Computed values

r²SCAN gives Ti2Ni9Si in R-3m a shear modulus of 94 GPa and an elastic modulus of 246 GPa.